DFT results

According to DFT-r2SCAN, MgP4O11 (P21/c) has a ⟨q_Bader⟩(Mg) of 1.80 e, a ⟨q_Bader⟩(P) of 3.88 e and a ⟨q_Bader⟩(O) of -1.58 e.